Compound & Space group & System & measured & Functional & Result \\
\hline
GeSb4STe6 & P-3m1 & Hg substituting for Sb (next to 6 Te), 1 in 16 & - & HSE06 hybrid DFT & theoretical maximum bandgap in the neighbourhood of the Fermi energy 0.506 eV; theoretical E$_{gap}$ (HOMO-LUMO) 0.000 eV \\
monoclinic MgWO$_4$ & - & Y atom occupying a W lattice site (YW), 1 out of 8 & undoped MgWO4 (wolframite, P2/c): band gap = 4.06 eV (direct, optical absorption) & HSE06 hybrid DFT & theoretical maximum bandgap in the neighbourhood of the Fermi energy 2.225 eV; theoretical E$_{gap}$ (HOMO-LUMO) 1.851 eV; net magnetic moment of the simulation cell (spin only) 3 μ_B; largest atomic spin magnetic moment 0.803 μ_B \\